Calculated properties

* 4H-Ge (space group P63/mmc), (0001) surface, 20.0 Å film, hydrogen-capped: GGA-PBE distance between the film's outermost nuclei other than H 17.39 Å, shortest distance between two atoms other than H 2.479 Å
* GeSi(010) surface (space group Ama2), H-terminated 16.6 Å slab: GGA-PBEsol distance between the film's outermost nuclei other than H 15.29 Å, shortest distance between two atoms other than H 2.343 Å